Calculated properties

formula; system; method; mean length of its Cu-Cu bonds to the surface (before the kick) [Å]; mean length of its F-Cu bonds to the surface (before the kick) [Å]; Cu-F bond length within the group (before the kick) [Å]; summed Bader atomic charges of the moiety before the momentum kick [e]; initial Bader charge of the Cu recoil atom [e]; mean Bader charge on the bonded Cu neighbors before the kick [e]
clean Cu(111) surface after addition of 1.5 F/nm²; recoil ejection of CuF from the surface, kick along the outward normal to the group CuF as a whole with ligands that it shared with its neighbours, which has 9 Cu-Cu and 2 F-Cu bonds to the surface and whose Cu lies 1.40 Å below the highest atom, 0.66 nm² cell at 0 K; r2SCAN meta-GGA; 2.55; 2.06; 2.08; -0.55; 0.18; 0.04